DFT results

According to HSE06 on r²SCAN geometries, an O atom (bonded to 1 In, 1 Ga and 2 Zn at 1.93 to 2.26 Å) in amorphous InGaZnO4 (cooled at 3 K/ps) (defect-free, quenched sample 2) (remark: such values missed their lab check; a learned potential made the glass) has a ¹⁷O C_Q of 1.79 MHz.